HSE06 on r2SCAN geometries predicts that a Zn atom (bonded to 5 O; to 4 O without the defect; 3.78 Å from the defect) at interstitial H (charge -1; as a hydroxyl; nearest metals Zn at 2.3 Å, Ga at 2.4 Å, Zn at 2.6 Å, Ga at 2.7 Å and Zn at 2.7 Å) in am-InGaZnO₄ (remark: such values missed their lab check; a learned potential made the glass; the structure isn't a minimum in HSE06; it may ionize in a larger cell; metals trap two of the electrons, and in HSE06 such forms are almost never as stable as charge +1; includes a lasting rearrangement of the glass) has a ⁶⁷Zn quadrupole coupling constant (C_Q) of -21.5 MHz.